Formula  Symmetry  Functional  Inverse screening length [Å⁻¹]
YSc2Ge6SbTe12  C2/m, No. 12  a fit to the RPA's screening (on r2SCAN's bands)  1.18
ordered Mg0.5Zn0.5SiP2  I-4, No. 82  a fit to the RPA's screening (on r2SCAN's bands)  1.22
ordered In0.25Al0.75P  Pmn2_1, No. 31  a fit to the RPA's screening (on r2SCAN's bands)  1.21
BaSi5PN9  Cm  a fit to the RPA's screening (on r2SCAN's bands)  1.41
rubidium mercury bromide (RbHgBr3)  P4/mmm, No. 123  a fit to the RPA's screening (on r2SCAN's bands)  1.18
thallium(I) phosphate  P6_3, No. 173  a fit to the RPA's screening (on r2SCAN's bands)  1.23
mercury zinc oxide (HgZn6O7)  R3, No. 146  a fit to the RPA's screening (on r2SCAN's bands)  1.33
lead zirconium titanium oxide (Pb3Zr2TiO12)  Pc, No. 7  a fit to the RPA's screening (on r2SCAN's bands)  1.38